- model Ru native oxide: disordered RuO2 overlayer on Ru(0001), 3.8 OH per nm², H2O adsorbed on a full inhibitor layer of acetylacetone (enol) (bound by Hacac + OH* → C5H7O2* + H2O; 2.5 per nm²), 1.57 nm² cell: optB88-vdW//r2SCAN+rVV10 (remark: r2SCAN+rVV10 missed its lab check on layers' densities and losses; its electronic state is in doubt; one patch of a glass that a learned potential made) adsorption energy of the intact molecule, negative when bound -1.04 eV
- amorphous WO3 with 4.1 OH per nm² (a model of tungsten's native oxide), carrying the product of O-H* + MoCl5 → O-MoCl4* + HCl, H2 adsorbed, 1.46 nm² cell: r2SCAN+rVV10 (remark: not checked against measurements; one patch of a glass that a learned potential made; the precursor's own reaction is doubtful) adsorption energy of the intact molecule, negative when bound -0.03 eV
- a-SiO2 (4.1 OH/nm²), dicarbonyl(cyclopentadienyl)cobalt adsorbed on a full inhibitor layer of acetic acid (bound by AcOH + OH* → C2H3O2* + H2O; 3.4 per nm²), 1.45 nm² cell: ωB97M-V//r2SCAN+rVV10 (remark: not checked against measurements; one patch of a glass that a learned potential made; the slab has a lower form) adsorption energy of the intact molecule, negative when bound -0.72 eV
- O-terminated TiN(111) with 1 ML O on the sites of the next N layer and H on 1/3 of the O atoms, Mo(C6H6)2 adsorbed, 0.93 nm² cell: r2SCAN+rVV10 (remark: not checked against measurements; a structure isn't fully relaxed) adsorption energy of the intact molecule, negative when bound -1.01 eV
- bare Cu(111) slab, (2,4-dimethylpentadienyl)(ethylcyclopentadienyl)ruthenium adsorbed on a full inhibitor layer of acetylacetone (enol) (bound by Hacac → C5H7O2* + ½ H2; 2.7 per nm²), 1.48 nm² cell: r2SCAN+rVV10 (remark: not checked against measurements) adsorption energy of the intact molecule, negative when bound -0.72 eV
- 4H-SiC(0001) surface with each outermost Si atom capped by a single H, MoCl5 adsorbed, 0.98 nm² cell: optB88-vdW//r2SCAN+rVV10 (remark: not checked against measurements; on the hexagonally stacked one of this polytype's two terraces) adsorption energy of the intact molecule, negative when bound -0.49 eV
- a-Si3N4 with 4.3 NH2/nm² and 4.3 NH/nm², tetrakis(dimethylamido)hafnium adsorbed on a full inhibitor layer of (3-aminopropyl)triethoxysilane (bound by APTES → SiC9H22NO3* + H*; 1.7 per nm²), less one molecule per cell,, 1.16 nm² cell: optB88-vdW//r2SCAN+rVV10 (remark: not checked against measurements; one patch of a glass that a learned potential made; the slab has a lower form) adsorption energy of the intact molecule, negative when bound -1.21 eV
- bare Ru(0001) slab, bis(ethylcyclopentadienyl)ruthenium adsorbed on a full inhibitor layer of hexanethiol (bound by HexSH → C6H13S* + ½ H2; 5.7 per nm²), less one molecule per cell,, 1.57 nm² cell: rev-vdW-DF2//r2SCAN+rVV10 (remark: not checked against measurements) adsorption energy of the intact molecule, negative when bound -0.57 eV
- bare Rh(111) slab, bis(ethylcyclopentadienyl)ruthenium adsorbed, 0.99 nm² cell: r2SCAN+rVV10 (remark: crowded by its periodic images; r2SCAN+rVV10's magnetism here may be an artefact; the adsorbed molecule has a nearly broken bond) adsorption energy of the intact molecule, negative when bound -2.64 eV
- a-HfO2 (6.7 OH/nm²), ZrCl4 adsorbed on a full inhibitor layer of butanethiol (bound by BuSH + OH* → C4H9S* + H2O; 3.3 per nm²), less one molecule per cell,, 1.19 nm² cell: ωB97M-V//r2SCAN+rVV10 (remark: not checked against measurements; one patch of a glass that a learned potential made) adsorption energy of the intact molecule, negative when bound -1.82 eV
- bare W(110), tris(dimethylamino)silane adsorbed on a full inhibitor layer of butanethiol (bound by BuSH → C4H9S* + ½ H2; 6.1 per nm²), less one molecule per cell,, 1.48 nm² cell: r2SCAN+rVV10 (remark: not checked against measurements; the reference layer relaxed to a lower form) adsorption energy of the intact molecule, negative when bound -0.53 eV
- amorphous MoO3 with 4.1 OH per nm² (a model of molybdenum's native oxide), H2 adsorbed on a full inhibitor layer of bis(dimethylamino)dimethylsilane (bound by SiMe2(NMe2)2 + H* → SiC4H12N* + C2H7N; 2.0 per nm²), 1.46 nm² cell: HSE06-D3(BJ)//r2SCAN+rVV10 (remark: r2SCAN+rVV10 missed its lab check on layers' densities and losses; one patch of a glass that a learned potential made) adsorption energy of the intact molecule, negative when bound -0.15 eV
- a-Al2O3 (7.2 OH/nm²), bis(acetylacetonato)dioxomolybdenum adsorbed on a full inhibitor layer of bis(dimethylamino)dimethylsilane (bound by SiMe2(NMe2)2 + H* → SiC4H12N* + C2H7N; 1.8 per nm²), 1.11 nm² cell: rev-vdW-DF2//r2SCAN+rVV10 (remark: not checked against measurements; crowded by its periodic images; one patch of a glass that a learned potential made; the slab has a lower form) adsorption energy of the intact molecule, negative when bound -0.68 eV
- bare Mo(110) slab, MoO2Cl2 adsorbed on a full inhibitor layer of pinacolborane (bound by HBpin → BC6H12O2* + ½ H2; 2.6 per nm²), 1.54 nm² cell: r2SCAN+rVV10 (remark: not checked against measurements; the adsorbed precursor is ionized, so this holds only at about one per cell) adsorption energy of the intact molecule, negative when bound -1.07 eV
- Si(100)-(2×1) with two Cl per dimer, one on each dimer atom, bis(ethylbenzene)molybdenum adsorbed, 1.18 nm² cell: HSE06-D3(BJ)//r2SCAN+rVV10 (remark: not checked against measurements; a structure isn't fully relaxed; an electron probably moves on adsorption; its electronic state is in doubt) adsorption energy of the intact molecule, negative when bound -1.07 eV
- hydroxylated hexagonal La2O3(0001), with 10.0 OH per nm², MoOCl4 adsorbed, 1.20 nm² cell: optB88-vdW//r2SCAN+rVV10 (remark: not checked against measurements; includes a surface proton's move; the adsorbed molecule has a nearly broken bond; the slab has a lower form; the surface has many forms, and lower ones may exist) adsorption energy of the intact molecule, negative when bound -3.18 eV
- hydroxylated monoclinic ZrO2(-111), with 4.5 bridging OH per nm², carrying the product of O-H* + Mo(NMe2)4 → O-Mo(NMe2)3* + HNMe2, H2 adsorbed, 1.33 nm² cell: r2SCAN+rVV10 (remark: not checked against measurements; a bond of the adsorbed molecule is much longer than in the gas; includes a rearrangement of the surface; the precursor's own reaction is doubtful) adsorption energy of the intact molecule, negative when bound -0.23 eV
- bare β-Mo2N(001), HfCl4 adsorbed, 1.44 nm² cell: RPBE//r2SCAN+rVV10 (remark: not checked against measurements; its electronic state is in doubt; r2SCAN+rVV10's magnetism here may be an artefact; the slab has a lower form) adsorption energy of the intact molecule, negative when bound -1.56 eV
- MoO2Br2-reacted AlN(0001) (N-H* → N-MoO2Br*, HBr byproduct) with an initial termination of NH2 on 3/4 and NH3 on 1/4 of the top Al sites, H2 adsorbed, 1.00 nm² cell: r2SCAN+rVV10 (remark: not checked against measurements; the polar slab has an unscreened field; the precursor's own reaction is doubtful) adsorption energy of the intact molecule, negative when bound -0.08 eV